DFT results

When GeZr2O6 (C222) is calculated with MACE-MPA-0+D3(BJ) (machine-learned potential), the lowest zone-centre optic mode frequency (negative when imaginary) is -59.95 cm⁻¹.
When L10 PdZn (P4/mmm, #123) (+1% axial strain in the [100] direction) is calculated with PW91, the lowest zone-centre optic mode frequency (negative when imaginary) is 146.4 cm⁻¹.
We ran r2SCAN+D3(BJ) on YPaO4 (I4_1/amd, #141) ((001) biaxial strain, ε = +3%) and found that its lowest zone-centre optic mode frequency (negative when imaginary) is 126.3 cm⁻¹, its direction-averaged optical dielectric constant is 5.031, its long-wavelength refractive index n_∞ averaged over polarisation directions is 2.243 and its Δn (n_e − n_o) is 0.009.
When CaTi2GeO6 (Fm-3m, #225) (P = 9 GPa) is calculated with DFT (PBEsol), the lowest zone-centre optic mode frequency (negative when imaginary) is -248.6 cm⁻¹.
When Cs2CdSe2O6 (R-3m, #166) is calculated with DFT (PBEsol), the lowest zone-centre optic mode frequency (negative when imaginary) is 62.85 cm⁻¹, the direction-averaged optical dielectric constant is 3.442, the long-wavelength refractive index n_∞ averaged over polarisation directions is 1.855 and the Δn (n_e − n_o) is -0.161.
When a 2D sheet of TiSSe (lattice parameters set to ZrSSe values) is calculated with DFT (PBEsol), the lowest zone-centre optic mode frequency (negative when imaginary) is 58.50 cm⁻¹.
We ran MACE-MPA-0 (machine-learned potential) on Mn2NiNbO6 (R3, #146) (remark: not the ground state) and found that its lowest zone-centre optic mode frequency (negative when imaginary) is -143.7 cm⁻¹.
When SnSiGe2 (P-4m2, #115) (+2.4% axial strain in the [001] direction) is calculated with DFT (r2SCAN), the lowest zone-centre optic mode frequency (negative when imaginary) is 52.42 cm⁻¹.
We ran MACE-MPA-0 (machine-learned potential) on Zn4GeS6 (Cc) and found that its lowest zone-centre optic mode frequency (negative when imaginary) is 52.66 cm⁻¹.
We ran PET-MAD-S 1.6 (machine-learned potential) on KSn2AsBr2 (P-6m2, #187) and found that its lowest zone-centre optic mode frequency (negative when imaginary) is 45.18 cm⁻¹.
We ran PET-OMAD-S+D3(BJ) (machine-learned potential) on sphalerite (ZnS) (+2% (111) biaxial strain, out-of-plane dimension fixed) and found that its lowest zone-centre optic mode frequency (negative when imaginary) is 271.4 cm⁻¹.
We ran DFT (PBEsol) on ferroelectric NaNO2 (+0.8% axial strain in the [010] direction) and found that its lowest zone-centre optic mode frequency (negative when imaginary) is 126.4 cm⁻¹.
When BCT-ZnO ((001) biaxial strain, ε = +2%) is calculated with DFT (r2SCAN), the lowest zone-centre optic mode frequency (negative when imaginary) is 71.53 cm⁻¹.
When hcp Ti ([0001], [1-100] shear strain component = +3.6%) is calculated with PET-MAD-S 1.6 (machine-learned potential), the lowest zone-centre optic mode frequency (negative when imaginary) is 116.2 cm⁻¹.
When SnGeAs2 (I-42d, #122) is calculated with PET-MAD-S 1.6 (machine-learned potential) (remark: doubtful: it relaxed to a cell whose proportions differ from the given one's by over 8%), the lowest zone-centre optic mode frequency (negative when imaginary) is 26.03 cm⁻¹.
We ran DFT (r2SCAN) on Cs2ClBr (P4/mmm) and found that its lowest zone-centre optic mode frequency (negative when imaginary) is 42.24 cm⁻¹.
When Al5GaP6 (P31m) is calculated with r2SCAN+D3(BJ)-ATM, the lowest zone-centre optic mode frequency (negative when imaginary) is 102.7 cm⁻¹.
We ran MACE-MPA-0 (machine-learned potential) on CoAl5 (P4/mmm, #123) and found that its lowest zone-centre optic mode frequency (negative when imaginary) is 70.49 cm⁻¹.
We ran DFT (r2SCAN) on Ga2NP (P3m1, #156) and found that its lowest zone-centre optic mode frequency (negative when imaginary) is 95.96 cm⁻¹.
We ran SevenNet-l3i5 (machine-learned potential) on a 2D sheet of Sb2Te3 and found that its lowest zone-centre optic mode frequency (negative when imaginary) is 37.41 cm⁻¹.
When CdZnO2 (Pmc2_1, #26) ((010) biaxial strain, ε = +0.75%) is calculated with DFT (PBEsol), the lowest zone-centre optic mode frequency (negative when imaginary) is 55.22 cm⁻¹.
When Cd2MgSe3 (I-4m2, #119) is calculated with DFT (PBEsol), the lowest zone-centre optic mode frequency (negative when imaginary) is 41.37 cm⁻¹.
When HfZrO4 (P-4m2, #115) ((001) biaxial strain, ε = -1.5%) is calculated with DFT (PBE), the lowest zone-centre optic mode frequency (negative when imaginary) is 89.23 cm⁻¹.
We ran DFT (PBEsol) on xenotime-type ScPO4 (+1% (001) biaxial strain, out-of-plane dimension fixed) and found that its lowest zone-centre optic mode frequency (negative when imaginary) is 129.4 cm⁻¹, its direction-averaged optical dielectric constant is 3.827, its long-wavelength refractive index n_∞ averaged over polarisation directions is 1.956 and its Δn (n_e − n_o) is 0.152.